{"compound": "Hf₂Ni₂Sn", "space_group": "Cmmm", "method": "DFT-r2SCAN", "remark": "without LO-TO splitting", "highest zone-center phonon frequency [cm⁻¹]": 261}
{"compound": "MgInZr8Cu2", "space_group": "I4/mmm", "method": "HISS", "volume [Å³ per atom]": 21.2}
{"compound": "Mg₃Ti₂Ru", "space_group": "P4/mmm", "method": "HSE12+SOC", "remark": "doubtful: the run may have ended in a false, metastable or unconverged electronic or spin state", "density of states within about 0.2 eV of the Fermi level [states/eV per atom]": 0.515}
{"compound": "TiPdNiSn", "space_group": "F-43m", "method": "LDA (VWN)", "density of states within about 0.2 eV of the Fermi level [states/eV per atom]": 0.662, "mean Fermi velocity [10⁵ m/s]": 3.211}
{"compound": "Cd₃HgZn₂Te₆", "space_group": "P3m1", "method": "CAM-B3LYP", "volume [Å³ per atom]": 33.3}
{"compound": "RbHS", "space_group": "P2₁/m", "system": "(010) plane strained biaxially by -0.75%", "method": "DFT-r2SCAN", "lattice constant a [Å]": 4.553, "lattice constant b [Å]": 5.176, "lattice constant c [Å]": 6.847, "density [g/cm³]": 2.490, "mean distance to the nearest neighbour [Å]": 1.919, "shortest distance from S to its first shell of neighbours [Å]": 1.344}
{"compound": "Ti₂Ni", "space_group": "I4/mmm", "system": "(001) plane strained biaxially by +2.4%", "method": "DFT-r2SCAN", "lattice constant a [Å]": 3.064, "lattice constant c [Å]": 9.425, "density [g/cm³]": 5.798, "mean distance to the nearest neighbour [Å]": 2.626, "shortest distance from Ti to its first shell of neighbours [Å]": 2.626, "longest distance from Ti to its first shell of neighbours [Å]": 3.228}
{"compound": "ordered TaSi₀.₅Ge₁.₅", "space_group": "P3m1", "method": "optB88-vdW", "volume [Å³ per atom]": 23.8}